compound; space group; case; method; remark; energy relative to the R-3 order with 25% unlike pairs [meV/atom]
nickel(II) titanate; R-3; R-3 ordering, 62% unlike pairs; rigid-ion Morse (force field); not the ground state; 97.58
NiGeO3; R32; R32 order with 88% unlike pairs; Hartree-Fock; "not the ground state; doubtful: it includes the strain energy of another functional's geometry"; 120.8